BN [F-43m], C on B's site next to interstitial H, charge -2, C1 but nearly Cs symmetry, local vibrational mode: the 2nd highest of 3, a bend or wag of H across its bond to C by RPBE at r2SCAN's lattice => vibrational frequency in the harmonic approximation 1589 1/cm
SiGe (F-43m) with Mg on 6.25% of the Ge sites (1.5×10²¹ cm⁻³), ordered alloy, periodic array of neutral dopants, at the undoped r2SCAN lattice, no spin-orbit coupling by LAK on r2SCAN geometries (remark: not checked against measurements) => distance of EF below the VB edge (undoped host, equal number of holes, jellium countercharge) 0.655 eV
the reaction BH2OC(CH3)(CHC(CH3)(O))* → acac* + BH2* on Ru(10-11), acac: acetylacetonate by r2SCAN+rVV10//rev-vdW-DF2 (remark: the same calculation in rev-vdW-DF2 missed its lab check; a lower, chelated state may have been missed) => Ea from the adsorbed reactant 0.79 eV
(0001)-oriented α-Al2O3 with a hydroxylated surface (15.3 bridging OH sites/nm²), ordered monolayer of the aminosilane C15H33NSi (O-H* + R-SiMe2(NMe2) → O-SiMe2R* + HNMe2, R = undec-10-enyl), 2-molecule cell, 3.41 molecules/nm² by rev-vdW-DF2 (remark: this kind of calculation missed its lab check) => monolayer thickness (top atom of the uncoated surface to top atom of the molecules, excluding H) 11.6 Å
4H-SiC, pair made of a Be substitutional on Si and the O interstitial (Be_Si–O_i), 4H polytype, charge -2, on the Si site with 4 C at 1.89 to 1.90 Å, atom: C with 1 O at 1.43 Å and 3 Si at 1.82 to 1.86 Å, 1.4 Å from the defect by r2SCAN ΔSCF (remark: such values missed their lab check) => carbon 1s core-electron binding energy minus its value at the same site in the defect-free lattice -0.34 eV, C 1s core-level binding energy shift relative to the average over C sites in the perfect crystal -0.37 eV, initial-state contribution to the C 1s core-level shift relative to the same site in the perfect crystal -0.47 eV, screening contribution to the C 1s binding-energy shift with respect to the corresponding site in the pristine crystal 0.13 eV
AlN, Pd substitutional on Al (PdAl), charge +2, spin 1/2, about Cs symmetry, nucleus: N with 3 Al at 1.94 to 1.96 Å and 1 Pd at 1.96 Å, 1.96 Å from the atom with the most spin by PBEsol on HSE06 geometries => isotropic ¹⁴N hfcc 0.71 MHz, axial part b of the ¹⁴N hyperfine interaction (A∥ = a_iso + 2b) 3.70 MHz, ¹⁴N quadrupole coupling constant e²qQ/h 4.98 MHz, spin density integrated over the atom's Voronoi cell 0.065 electrons
alpha-quartz SiO2 [P3_221, #154], pair made of an Al substitutional on Si and the K interstitial (Al_Si–K_i), charge 0, C1 symmetry, atom: the defect's Al, with 4 O as neighbours by r²SCAN => on-site IFC along the stiffest principal axis (rest of the lattice fixed) 41.7 eV/Å², middle eigenvalue of the on-site force-constant matrix with all other atoms held fixed 27.9 eV/Å², on-site force constant along the softest direction (all other atoms fixed) 23.2 eV/Å²
amorphous indium-zinc oxide (1:3 In:Zn), O atom (bonded to 5 Zn; to 4 Zn without the defect; 2.65 Å from the defect) at interstitial H (charge -1; as H on metal; nearest metals Zn at 1.7 Å, Zn at 1.8 Å, Zn at 2.4 Å, Zn at 3.0 Å and Zn at 3.3 Å) by LAK on r2SCAN geometries (remark: such values missed their lab check; a learned potential made the glass; it may ionize in a larger cell; usually not the lowest form at this charge) => NQCC C_Q for ¹⁷O -2.71 MHz